DFT (r2SCAN) run on MgMn4Sn in No. 216 (remark: doubtful: a missing or small moment may come from starting with too little spin, or none) finished: ΔH_f = 0.53 eV atom⁻¹